DFT results

| Formula | Space group | Case | Theory | Formation enthalpy [eV per atom] |
|---|---|---|---|---|
| SrPb3YbSnTe6 | P3m1 | - | r2SCAN+rVV10 | -0.91 |
| Bi<sub>2</sub>GeSe<sub>5</sub> | P2<sub>1</sub>/c | - | r2SCAN+rVV10 | -0.30 |
| BaFe2TiO6 | C2/c | - | r2SCAN+U | -2.50 |
| Cu<sub>2</sub>Be<sub>2</sub>O<sub>5</sub> | C2 | - | r²SCAN | -1.61 |
| Ti<sub>4</sub>Cr<sub>2</sub>C<sub>5</sub>As | P6<sub>3</sub>/mmc | - | r²SCAN | -0.71 |
| Hf3Te5 | P-3 | - | r2SCAN+rVV10 | -0.94 |
| Tc<sub>5</sub>RuSb | P2<sub>1</sub>/m | - | r²SCAN | 0.00 |
| Fe18Al20Ge | P2/m | - | r²SCAN | -0.17 |
| DyMn<sub>4</sub>Si<sub>2</sub> | P4<sub>2</sub>/mnm | - | r²SCAN | -0.49 |
| CdAlGeAs3 | P4/nmm | - | r2SCAN+rVV10 | -0.02 |
| CaFe<sub>3</sub>O<sub>4</sub> | I-42m | - | r²SCAN | -1.74 |
| Th2BeSi | R3m | no spin | r²SCAN | -0.37 |